| Crystal | Space group | Method | Bulk modulus B [GPa] |
|---|---|---|---|
| Hf4Ti2PdSb | Pm, No. 6 | HSE06 | 126 |